[LDA] 5-layer stack of WS2 in AbA BcB CaC BcB CbC stacking, stacking listed bottom to top, anions in uppercase (remark: not checked against measurements): VBM relative to the vacuum level above = -5.246 eV, conduction band edge with respect to the vacuum level above the slab = -4.303 eV
[HSE06 on r2SCAN+rVV10 geometries] stack of MoSe2, WSe2 and WSe2 (bottom to top) in AbA CaC BcB stacking, stacking notation starts at the bottom, capitals mark anions, common in-plane lattice imposed on the layers (remark: not checked against measurements): E_VBM(Γ) − E_vac (top side) = -5.278 eV, contribution of layer 1 from the bottom to the valence band maximum = 17 %, contribution of layer 2 from the bottom to the valence band maximum = 62 %, contribution of layer 3 from the bottom to the valence band maximum = 21 %, conduction band edge at K with respect to the vacuum level above the slab = -3.695 eV, layer-resolved CBM weight (layer 1, numbered bottom to top) = 100 %
[PBEsol with spin-orbit coupling] an SnS-type monolayer of SnSe, at -1% biaxial strain, relaxed from a polar start (remark: not checked against measurements; it has no polar well): VBM relative to the vacuum level above (at 0.80 of the way from Γ to Y) = -4.036 eV, conduction band minimum relative to the vacuum above (at 0.84 of the way from Γ to X) = -3.489 eV
[rev-vdW-DF2] a parallel bilayer of SnS2 on HfS2 in AbC BcA stacking, sites lettered from the bottom, anions in capitals, strained to a common lattice (remark: not checked against measurements): VBM relative to the vacuum level above = -6.645 eV, conduction band edge with respect to the vacuum level above the slab = -5.527 eV
[rev-vdW-DF2 with spin-orbit coupling] antiparallel two-layer stack with H-MoTe₂ below, ZrS₂ above and atomic planes ordered AbA BaC from the bottom up, stacking notation starts at the bottom, capitals mark anions, common in-plane lattice imposed on the layers (remark: not checked against measurements; rough, as the gap is nearly or fully closed): K-point valence band edge referenced to the upper vacuum level = -5.492 eV, contribution of layer 1 from the bottom to the valence band maximum = 100 %, contribution of layer 2 from the bottom to the valence band maximum = 0.00 %, M-point conduction-band minimum (CBM) measured from the upper-surface vacuum level = -5.606 eV, layer-resolved CBM weight (layer 1, numbered bottom to top) = 4 %, layer-resolved CBM weight (layer 2, numbered bottom to top) = 96 %
[PBEsol] single layer of In₂S₃ adopting an α-In₂Se₃-type lattice, with +4% biaxial strain applied, after relaxing an initially polar structure, 4-fold metal sites below 6-fold metal sites (remark: not checked against measurements): VBM relative to the vacuum level above = -7.060 eV, conduction band edge with respect to the vacuum level above the slab = -6.165 eV
[rev-vdW-DF2] a parallel bilayer of GaSe-type AlTe on InSe in AbbA CaaC stacking, sites lettered from the bottom, anions in capitals, strained to a common lattice (remark: not checked against measurements): VBM relative to the vacuum level above = -5.389 eV, conduction band edge with respect to the vacuum level above the slab = -4.420 eV
[r2SCAN+rVV10] monolayer SnS₂ on monolayer ZrS₂ (parallel, AbC BcA stacking), stacking notation starts at the bottom, capitals mark anions, common in-plane lattice imposed on the layers (remark: not checked against measurements): E_VBM(Γ) − E_vac (top side) = -6.828 eV, contribution of layer 1 from the bottom to the valence band maximum = 99 %, contribution of layer 2 from the bottom to the valence band maximum = 1 %, M-point conduction-band minimum (CBM) measured from the upper-surface vacuum level = -5.407 eV, layer-resolved CBM weight (layer 1, numbered bottom to top) = 77 %, layer-resolved CBM weight (layer 2, numbered bottom to top) = 23 %
[rev-vdW-DF2] few-layer WSe₂ (N = 3, stacking order AbA BcB AbA), stacking listed bottom to top, anions in uppercase (remark: not checked against measurements): VBM relative to the vacuum level above = -5.101 eV, conduction band edge with respect to the vacuum level above the slab = -3.929 eV
[r2SCAN+rVV10] monolayer α-In₂Se₃ (tetrahedral side up) atop monolayer α-In₂Se₃ (tetrahedral side down) in the AbBcA BaCcB arrangement, vertical pressure Pz = 2 GPa, site labels in bottom-up order, uppercase anions (remark: not checked against measurements; a layer's own planes slip at some shifts, so it may keep its form only by symmetry): VBM relative to the vacuum level above (at 0.42 of the way from Γ to K) = -5.126 eV, contribution of layer 1 from the bottom to the valence band maximum = 51 %, contribution of layer 2 from the bottom to the valence band maximum = 49 %, CBM energy at the Γ point referenced to the top-surface vacuum level = -4.252 eV, layer-resolved CBM weight (layer 1, numbered bottom to top) = 48 %, layer-resolved CBM weight (layer 2, numbered bottom to top) = 52 %
[optB86b-vdW] bilayer of WSSe (S-W-Se from the bottom) on MoSSe (S-Mo-Se from the bottom) in AbA BcB stacking, stacking notation starts at the bottom, capitals mark anions, common in-plane lattice imposed on the layers (remark: not checked against measurements): VBM relative to the vacuum level above = -4.671 eV, conduction band edge with respect to the vacuum level above the slab = -3.514 eV
[r2SCAN+rVV10] 180°-twisted SnS₂ bilayer with AbC AcB stacking, under +4% biaxial strain, stacking listed bottom to top, anions in uppercase (remark: not checked against measurements): VBM relative to the vacuum level above (at 0.43 of the way from Γ to K) = -7.071 eV, contribution of layer 1 from the bottom to the valence band maximum = 50 %, contribution of layer 2 from the bottom to the valence band maximum = 50 %, M-point conduction-band minimum (CBM) measured from the upper-surface vacuum level = -5.440 eV, layer-resolved CBM weight (layer 1, numbered bottom to top) = 35 %, layer-resolved CBM weight (layer 2, numbered bottom to top) = 65 %
[LDA] 5-layer-thick MoS₂ nanosheet stacked in the order AbA, CaC, AbA, CaC, AbA, stacking listed bottom to top, anions in uppercase (remark: not checked against measurements): VBM relative to the vacuum level above = -5.455 eV, conduction band edge with respect to the vacuum level above the slab = -4.642 eV
[HSE06 on r2SCAN+rVV10 geometries] parallel bilayer of CdI2-type ZnCl2 on H-MoTe2 in AbA CaB stacking, stacking notation starts at the bottom, capitals mark anions, common in-plane lattice imposed on the layers (remark: not checked against measurements): K-point valence band edge referenced to the upper vacuum level = -5.069 eV, contribution of layer 1 from the bottom to the valence band maximum = 100 %, contribution of layer 2 from the bottom to the valence band maximum = 0.00 %, conduction band edge at K with respect to the vacuum level above the slab = -3.541 eV, layer-resolved CBM weight (layer 1, numbered bottom to top) = 100 %, layer-resolved CBM weight (layer 2, numbered bottom to top) = 0.00 %
[rev-vdW-DF2] 180°-twisted PtS₂ bilayer with AbC AcB stacking, vertical pressure Pz = 2 GPa, site labels in bottom-up order, uppercase anions (remark: not checked against measurements): VBM relative to the vacuum level above = -5.827 eV, conduction band edge with respect to the vacuum level above the slab = -4.911 eV
[rev-vdW-DF2 with spin-orbit coupling] anti-aligned HfSe₂-on-GaSe bilayer in the AbbA BaC registry, stacking notation starts at the bottom, capitals mark anions, common in-plane lattice imposed on the layers (remark: not checked against measurements): E_VBM(Γ) − E_vac (top side) = -5.541 eV, contribution of layer 1 from the bottom to the valence band maximum = 0.00 %, contribution of layer 2 from the bottom to the valence band maximum = 100 %, M-point conduction-band minimum (CBM) measured from the upper-surface vacuum level = -5.158 eV, layer-resolved CBM weight (layer 1, numbered bottom to top) = 1 %, layer-resolved CBM weight (layer 2, numbered bottom to top) = 99 %
[optB86b-vdW] R-stacked WS₂(top)/MoS₂(bottom) bilayer in the AbA CaC registry, stacking notation starts at the bottom, capitals mark anions, common in-plane lattice imposed on the layers (remark: not checked against measurements): VBM relative to the vacuum level above = -5.554 eV, conduction band edge with respect to the vacuum level above the slab = -4.282 eV
[rev-vdW-DF2] a parallel bilayer of MoSe2 in AbA BcB stacking, at -1% biaxial strain, sites lettered from the bottom, anions in capitals (remark: not checked against measurements): VBM relative to the vacuum level above = -5.449 eV, conduction band edge with respect to the vacuum level above the slab = -4.208 eV
[LDA] vdW heterojunction of 1L PtSe₂ on 1L ZrS₂ with antiparallel AbC-BaC stacking order, stacking notation starts at the bottom, capitals mark anions, common in-plane lattice imposed on the layers (remark: not checked against measurements): VBM relative to the vacuum level above = -5.811 eV, conduction band edge with respect to the vacuum level above the slab = -5.625 eV
[HSE06 on r2SCAN+rVV10 geometries] 4-layer stack of BN in Ab Bc Ab Bc stacking, stacking listed bottom to top, anions in uppercase (remark: not checked against measurements): K-point valence band edge referenced to the upper vacuum level = -6.513 eV, contribution of layer 1 from the bottom to the valence band maximum = 97 %, contribution of layer 2 from the bottom to the valence band maximum = 0.00 %, contribution of layer 3 from the bottom to the valence band maximum = 3 %, contribution of layer 4 from the bottom to the valence band maximum = 0.00 %, M-point conduction-band minimum (CBM) measured from the upper-surface vacuum level = -0.835 eV
[optB86b-vdW] monolayer PtS₂ on monolayer HfS₂ (parallel, AbC BcA stacking), stacking notation starts at the bottom, capitals mark anions, common in-plane lattice imposed on the layers (remark: not checked against measurements): VBM relative to the vacuum level above = -6.375 eV, conduction band edge with respect to the vacuum level above the slab = -5.383 eV
[LDA] single layer of Ga₂Se₃ adopting an α-In₂Se₃-type lattice, with +1% biaxial strain applied, after relaxing an initially polar structure, 4-fold metal sites below 6-fold metal sites (remark: not checked against measurements): VBM relative to the vacuum level above = -6.248 eV, conduction band edge with respect to the vacuum level above the slab = -5.318 eV
[rev-vdW-DF2] 180°-twisted SnSe₂ bilayer with AbC AcB stacking, vertical pressure Pz = 8 GPa, site labels in bottom-up order, uppercase anions (remark: not checked against measurements): VBM relative to the vacuum level above = -5.757 eV, conduction band edge with respect to the vacuum level above the slab = -5.430 eV
[optB86b-vdW] vdW heterojunction of 1L SnSe₂ on 1L HfSe₂ with antiparallel AbC-AcB stacking order, stacking notation starts at the bottom, capitals mark anions, common in-plane lattice imposed on the layers (remark: not checked against measurements): VBM relative to the vacuum level above = -5.730 eV, conduction band edge with respect to the vacuum level above the slab = -5.339 eV
[optB86b-vdW] a 3-layer stack of GaS in AbbA BaaB AbbA stacking, sites lettered from the bottom, anions in capitals (remark: not checked against measurements): VBM relative to the vacuum level above = -5.984 eV, conduction band edge with respect to the vacuum level above the slab = -4.079 eV
[rev-vdW-DF2 with spin-orbit coupling] monolayer PtSe₂ on monolayer HfSe₂ (parallel, AbC BcA stacking), stacking notation starts at the bottom, capitals mark anions, common in-plane lattice imposed on the layers (remark: not checked against measurements): E_VBM(Γ) − E_vac (top side) = -5.479 eV, contribution of layer 1 from the bottom to the valence band maximum = 95 %, contribution of layer 2 from the bottom to the valence band maximum = 5 %, M-point conduction-band minimum (CBM) measured from the upper-surface vacuum level = -5.209 eV, layer-resolved CBM weight (layer 1, numbered bottom to top) = 99 %, layer-resolved CBM weight (layer 2, numbered bottom to top) = 1 %
[rev-vdW-DF2] Janus H-WSTe monolayer (S-W-Te, Te facing up) on a single WSe₂ layer in AbA BaB registry, stacking notation starts at the bottom, capitals mark anions, common in-plane lattice imposed on the layers (remark: not checked against measurements): VBM relative to the vacuum level above = -3.863 eV, conduction band edge with respect to the vacuum level above the slab = -3.269 eV
[HSE06 on r2SCAN+rVV10 geometries] monolayer GaSe-type AlS on a polar monolayer of α-In2Se3, 2×2 on √3×√3 cells, rotated by 30°, the polar layer strained to fit, the polar layer's dipole away from GaSe-type AlS, which lies on its sixfold side (remark: not checked against measurements): valence band maximum relative to the vacuum above (at 0.62 of the way from M to K in the supercell's folded zone) = -6.637 eV, contribution of layer 1 from the bottom to the valence band maximum = 13 %, contribution of layer 2 from the bottom to the valence band maximum = 87 %, EC(supercell Γ) − E_vac(top) = -5.469 eV, layer-resolved CBM weight (layer 1, numbered bottom to top) = 98 %, layer-resolved CBM weight (layer 2, numbered bottom to top) = 2 %
[rev-vdW-DF2 with spin-orbit coupling] a 4-layer stack of H-MoTe2 in AbA CaC BcB CbC stacking, sites lettered from the bottom, anions in capitals (remark: not checked against measurements): K-point valence band edge referenced to the upper vacuum level = -4.837 eV, contribution of layer 1 from the bottom to the valence band maximum = 98 %, contribution of layer 2 from the bottom to the valence band maximum = 2 %, contribution of layer 3 from the bottom to the valence band maximum = 0.00 %, contribution of layer 4 from the bottom to the valence band maximum = 0.00 %, energy of the conduction band bottom at 0.60 of the Γ-to-K line with the top-side vacuum level set to zero = -4.116 eV
[optB86b-vdW] AbbA BcA-stacked parallel SnS₂-on-GaS heterobilayer, stacking notation starts at the bottom, capitals mark anions, common in-plane lattice imposed on the layers (remark: not checked against measurements): VBM relative to the vacuum level above = -6.319 eV, conduction band edge with respect to the vacuum level above the slab = -5.334 eV
[rev-vdW-DF2] AbbA CbA structure of the antiparallel (AP) bilayer with HfS₂ above GaS, stacking notation starts at the bottom, capitals mark anions, common in-plane lattice imposed on the layers (remark: not checked against measurements): VBM relative to the vacuum level above = -6.313 eV, conduction band edge with respect to the vacuum level above the slab = -5.373 eV
[optB86b-vdW] 3L InSe (AbbA BccB CaaC), stacking listed bottom to top, anions in uppercase (remark: not checked against measurements): VBM relative to the vacuum level above = -5.684 eV, conduction band edge with respect to the vacuum level above the slab = -4.888 eV